First-principles data

* Be₃GePN₅ in Pna2₁, (120) face: DFT (r2SCAN) E_vac − E_VBM 5.7 eV
* HgMg₃Se₄ in I4̄2m, (102) face: r2SCAN+rVV10 E_vac − E_VBM 6.3 eV